Computed values

compound  space group  functional  ΔH_f [eV atom⁻¹]
rhombohedral S1 Se1 Sr2  R-3m  r2SCAN meta-GGA  -2.41